Simulation summary

formula	symmetry	system	method	remark	result
RuTi	Pm-3m	bound O–vacancy pair, with the vacancy on the Ti site,, O next to 1 Ru and 4 Ti, one Ru atom moved from its own site to a site of Ti	PBEsol on rescaled r2SCAN geometries	not checked against measurements	binding energy of interstitial O to the vacancy (positive if they attract, without zero-point energy) 1.30 eV; binding energy of interstitial O to the vacancy (positive if they attract, with zero-point energy from r2SCAN) 1.30 eV
NbC	Fm-3m	bound O–vacancy pair, with the vacancy on the Nb site,, O next to 5 Nb, host C displaced off the lattice sites	RPBE on rescaled r2SCAN geometries	not checked against measurements	binding energy of interstitial O to the vacancy (positive if they attract, without zero-point energy) 3.77 eV; binding energy of interstitial O to the vacancy (positive if they attract, with zero-point energy from r2SCAN) 3.76 eV
HfB2	P6/mmm	O trapped at a vacancy of Hf, O next to 1 B	r2SCAN meta-GGA	not checked against measurements	binding energy of interstitial O to the vacancy (positive if they attract, without zero-point energy) 1.74 eV; binding energy of interstitial O to the vacancy (positive if they attract, with zero-point energy) 1.78 eV